First-principles data

Task: estimate the HSE06+rVV10 on r²SCAN+rVV10 geometries result for single Mo atom on freestanding monolayer h-BN with a tetravacancy (one B and its three nearest neighbours missing) (remark: the same calculation in r2SCAN+rVV10 missed its lab check).
Answer: adsorption energy at the most stable site, relative to the isolated atom (positive = bound) 2.70 eV and most favourable site energy, adatom on the perfect sheet taken as zero -2.47 eV

Q: What does scalar-relativistic r²SCAN give for an isolated pair of neutral W and Os atoms (lowest electronic state found, relative to the separate atoms) (remark: not checked against measurements; lacks spin-orbit coupling, which matters here)?
A: The interaction energy at a separation of 1.8 Å is -2.123 eV and the interaction energy at a separation of 2 Å is -4.256 eV.

Task: estimate the r²SCAN molecular dynamics result for a struck Al lattice atom in aluminium nitride (space group No. 186) (wurtzite structure, bonded to 4 N, 192-atom cell at 0 K, kicked along [0.78 0.11 -0.89 -1], 52° from pointing at a bonded neighbour, on a line that passes 1.0 Å from the Al atom 4.2 Å ahead) (remark: not checked against measurements).
Answer: stored energy of the relaxed damage for a recoil energy of 42.8 eV 11.44 eV

Q: What does ωB97M-V//ωB97X-D3(BJ) give for the dissociative ionization channel e⁻ + FeH2(CO)2 → FeH2(CO)⁺ + CO + 2e⁻ (gas phase, rearranged cation) (remark: not checked against measurements; unsure, as CCSD(T) disagrees)?
A: The minimum energy thermochemically required for the reaction at 0 K is 7.65 eV.

Task: estimate the ωB97X-D3(BJ) result for gaseous Si(NMe2)2(OH)⁺ (singlet, cation of: bis(dimethylamido)(hydroxo)silicon).
Answer: r(Si-N) (center to ligand) 1.642 Å, R_Si–O 1.592 Å, nitrogen–silicon–nitrogen angle 125 degrees, θ_min(N–Si–O) 115 degrees and maximum N–Si–O valence angle 121 degrees

Task: estimate the PBE0-D3(BJ) on r²SCAN+rVV10 geometries result for the reaction Ca-O + H2O → Ca-OH + H-O of one molecule with one Ca-O bond in CaMgSi2O6 (amorphous) (at one representative 2.27 Å Ca–O bond, attacked Ca coordinated by 6 O, leaving O by 1 Si and 2 Ca at 117° and 135° to that bond) (remark: a learned potential made the glass).
Answer: calculated zone-centre energy gap of the cell prior to the molecule's arrival 6.39 eV and calculated HOMO–LUMO gap of the reactant-complex cell at Γ 6.49 eV

Q: What does scalar-relativistic ωB97M-V give for the silicon–rhodium neutral-atom pair in isolation (lowest-energy electronic solution found, head-on encounter, energy as E_CM) (remark: not checked against measurements)?
A: The minimum internuclear distance at a collision energy of 1 eV is 1.577 Å, the minimum internuclear distance at a collision energy of 3 eV is 1.522 Å, the minimum internuclear distance at a collision energy of 10 eV is 1.397 Å, the minimum internuclear distance at a collision energy of 30 eV is 1.221 Å, the minimum internuclear distance at a collision energy of 100 eV is 0.993 Å and the minimum internuclear distance at a collision energy of 300 eV is 0.765 Å.

Q: What does ωB97X-D3(BJ) give for gaseous RhMeF2⁻ (doublet, anion of: difluoro(methyl)rhodium)?
A: The Hirshfeld charge of the rhodium atom is 0.17 e, the sum of Hirshfeld atomic charges over the CH3 ligand is -0.27 e, the charge on each fluorine atom by Hirshfeld partitioning is -0.45 e, the Hirshfeld spin on Rh is 0.92, the Hirshfeld spin population on the methyl ligand is -0.03 and the per-atom F Hirshfeld spin population is 0.05.

Task: estimate the transition-state theory on r²SCAN+rVV10 result for the reaction Si-CH3 + HF → Si-F + CH4 of one molecule with one Si-CH3 bond in carbon-doped oxide (SiCOH) with two CH3 for every three Si (amorphous Si27C18O45H54 model) (for one representative 1.83 Å Si–C bond, attacked Si coordinated by 3 O and 1 C, leaving C by 3 H and 1 Si, at 108°, 111° and 113° to the breaking bond) (remark: not checked against measurements; the glass is a bond-switching model; may be several orders of magnitude too high; no tunnelling or back reaction).
Answer: base-10 logarithm of the unimolecular rate constant in s⁻¹ for reaction of the pre-reactive complex at 25 °C -17.3 and reaction rate per bond at 25 °C in equilibrium with a gas reservoir at 1 bar (log10 of the value in s⁻¹) -17.7

Q: What does ωB97M-V//r²SCAN+rVV10 give for the reaction O-H* + PH3 → O-PH2* + H2 on amorphous Al2O3 with 7.2 OH per nm² (1.11 nm² cell) (remark: r2SCAN+rVV10 missed its lab check on barriers; one patch of a glass that a learned potential made; other bonds change too; the slab has a lower form)?
A: The energy of the transition state with respect to the separated reactants is 2.04 eV.

Q: What does PBE0-D3(BJ)//ωB97X-D3(BJ) give for the fragmentation of an isolated Al(SiH3)Cl molecule into AlCl⁻ and SiH3 upon electron attachment (remark: not checked against measurements)?
A: The minimum energy thermochemically required for the reaction at 0 K is 0.89 eV.

Task: estimate the r²SCAN+rVV10//rev-vdW-DF2 result for SiHCl2 on Si-terminated HfSi(210) (b < c < a setting) (remark: the same calculation in rev-vdW-DF2 missed its lab check).
Answer: formation energy w.r.t. HCl(g) + SiH4(g) + H2(g) -3.30 eV

Task: estimate the PBE0-D3(BJ)//ωB97X-D3(BJ) result for the reaction TiCl3(OAc)(g) + e⁻ → TiCl2(OAc)⁺(g) + Cl⁻(g) + e⁻ (remark: not checked against measurements).
Answer: minimum energy thermochemically required for the reaction at 0 K 7.60 eV

Task: estimate the ωB97M-V with measured sublimation enthalpies result for the net reaction MoO2Cl2(gas) + 3 CH3CH(CH3)OH(gas) → Mo(solid) + 3 CH3C(CH3)O(gas) + 2 HCl(gas) + 2 H2O(gas) (remark: this method missed its lab check).
Answer: ΔH_r at 298 K 0.63 eV

Task: estimate the DFT-r2SCAN result for a Zn atom (bonded to 4 O at 1.89 to 2.32 Å) in amorphous In-Ga-Zn oxide (In:Ga:Zn = 1:1:4) (defect-free, quenched sample 4) (remark: such values missed their lab check; a learned potential made the glass).
Answer: ⁶⁷Zn quadrupolar coupling constant C_Q 37.1 MHz and EFG asymmetry parameter η 0.53

Q: What does DFT-r2SCAN give for a Zn atom (bonded to 4 O; 3.68 Å from the defect) at interstitial H (charge -1; as H on metal; nearest metals Zn at 1.6 Å, Zn at 2.7 Å, Zn at 2.8 Å, Zn at 3.0 Å and Zn at 3.2 Å) in amorphous Ga-Zn mixed oxide with a molar Ga-to-Zn ratio of 1:5 (remark: not checked against measurements; a learned potential made the glass; usually not the lowest form at this charge; includes a lasting rearrangement of the glass; without the cell's charged background, about 0.2 eV higher per unit of positive charge; with the core hole its sign may differ)?
A: The initial-state Zn 1s binding energy relative to the average for zinc in the defect-free film is 0.07 eV and the defect-induced initial-state shift in the Zn 1s binding energy of the same atom is 0.05 eV.